DFT results

Formula, Space group, Case, Theory, Remark, Highest zone-center phonon frequency [cm⁻¹]
MgScCu4, F-43m, "+2% uniaxial strain along [111], other dimensions held", HSE06, without LO-TO splitting, 272
TiZrTaSe6, P3m1, -, r2SCAN+rVV10, without LO-TO splitting, 303
BaAgZn6, P4/mmm, -, PBEsol, without LO-TO splitting, 192
SrCa₂Al, P4mm, -, PBEsol, without LO-TO splitting, 207
In₄PAsSb₂, R3m, at 2 gigapascals, MACE-MPA-0+D3(BJ) (machine-learned potential), without LO-TO splitting, 302
Li₂LaInO₄, I4̄2m, -, MACE-MPA-0 (machine-learned potential), without LO-TO splitting, 508
LaNiO2, P4/mmm, -2.4% biaxial strain in the (001) plane, HSE06, doubtful; without LO-TO splitting, 631
AuPd2, I4/mmm, -, PBEsol, without LO-TO splitting, 197
Sc₂AlN, P6₃/mmc, -, MACE-MPA-0 (machine-learned potential), without LO-TO splitting, 447
ScW₂B₄, Immm, -, PBEsol, without LO-TO splitting, 740
PtNiGeSi, Pmm2, at 2.5 gigapascals, PBEsol, without LO-TO splitting, 395
Nb₂Mo₄IrGa, Pm, -, PBEsol, without LO-TO splitting, 296
ZnGa₇, Fm3̄m, -, r²SCAN, without LO-TO splitting, 167
Ca₂PtO₄, Cmmm, -, PBEsol, without LO-TO splitting, 537
PdCo8, I4/mmm, +2% biaxial strain in the (001) plane, MEAM (force field), without LO-TO splitting, 294
LaMo2Si2C, P4/mmm, +1.6% uniaxial strain along [110], PET-OMAD-S (machine-learned potential), without LO-TO splitting, 569